DFT results

PET-OMat-S (machine-learned potential) run on Sr3FeNb2O9 (space group P-3m1) (remark: without LO-TO splitting) finished: top zone-centre optical mode = 805 1/cm